First-principles data

PBE predicts that Sr$_{2}$ScNbO$_{6}$ (P4/mmm) (remark: doubtful) has an electron band mass of 0.42 m0.